Calculated properties

half-Heusler RuTaSb / DFT-PBE / density 11.32 g/cm³ / energy above competing phases -107 meV/atom / cohesive energy 6.22 eV/atom
CsAgTe2 [I4/mmm] / r2SCAN+rVV10 / density 5.85 g/cm³ / energy above competing phases 28 meV/atom / cohesive energy 2.84 eV/atom / states at Fermi level 0.45 per eV per atom
novgorodovaite (Ca2(C2O4)Cl2·2H2O) / r2SCAN+rVV10 / magnetic moment 0.00 μB per atom
K2PH2 [Cm] / DFT (r2SCAN) / density 1.48 g/cm³ / cohesive energy 2.27 eV/atom
FeO2H [I212121] / r2SCAN+U / formation energy -1.30 eV per atom; vs measured: FeO2H (goethite (α), Pnma): formation enthalpy = -559.3 kJ/mol (298 K)
Mn3BaLiN3 [P4/nmm] / DFT (r2SCAN) / theoretical least direct gap 0.33 eV
ZnSrCl4 [I41/a] / DFT-PBE / density 3.11 g/cm³ / energy above competing phases 14 meV/atom / cohesive energy 3.26 eV/atom
BaNa2SbH [P4/mbm] / HSEsol / magnetic moment 0.00 μB per atom
Tl3Mn4F13 [I4/mmm] / DFT (r2SCAN) / largest atomic moment 4.14 μB / magnetisation 0.00 T / size of the spin polarisation at Fermi level 0.0 % / lead of parallel spins over the best other order -4.1 meV per magnetic atom
RuCoBa2O6 [P-3m1], double counting: following, kelvin: 600 / PBEsol+DMFT at 600 K, paramagnetic / gap of the paramagnet by DMFT 0.9 eV / paramagnet's largest lasting local moment along one axis by DMFT 2.3 μB / largest instantaneous local moment along one axis by DMFT 2.64 μB
InLi5O4 [C2] / DFT (r2SCAN) / density 3.63 g/cm³ / cohesive energy 4.07 eV/atom
CuLi2SiO4 [I-42m] / DFT-PBE / density 3.40 g/cm³ / energy above competing phases 59 meV/atom / cohesive energy 4.96 eV/atom
Ga2AgLiTe4 [I-4] / r2SCAN with spin-orbit coupling / spin splitting at the conduction edge in r2SCAN 0.000 meV / Rashba coefficient of the conduction edge in r2SCAN 0.02 eV Å / valley splitting of the valence edge in r2SCAN 0.000 meV
Pa2CaAs4 [Cc], spin polarisation off / DFT (r2SCAN) / volume 23.0 Å³ per atom
AlScB [P-3m1] / DFT (r2SCAN) / density 3.08 g/cm³ / energy above competing phases 230 meV/atom / cohesive energy 5.09 eV/atom / states at Fermi level 0.64 per eV per atom
La3SiTe6 [P2/m] / DFT (r2SCAN) / formation energy -1.38 eV per atom
Ag2SrGeSe4 [I222] / HSEsol / formation energy -0.79 eV per atom
VMn2NiO6 [P1] / r2SCAN+rVV10 / energy above competing phases 25 meV/atom
BeSrSiO4 [I-4] / DFT (r2SCAN) / volume 12.5 Å³ per atom
PbCuLi2 [F-43m] / DFT (r2SCAN) / formation energy -0.24 eV per atom
AgSrGe [P63/mmc] / DFT (r2SCAN) / density 5.78 g/cm³ / cohesive energy 3.31 eV/atom / states at Fermi level 0.54 per eV per atom
Pd2TeS6 [P-1] / HSE06+D3 / formation energy -0.16 eV per atom
MgErF5 [Immm] / DFT (r2SCAN) / density 6.03 g/cm³ / energy above competing phases 55 meV/atom
Be2IrOsU [P4/nmm] / DFT (r2SCAN) / largest atomic moment 1.79 μB / magnetisation 0.27 T / size of the spin polarisation at Fermi level 46 % / lead of parallel spins over the best other order 34 meV per magnetic atom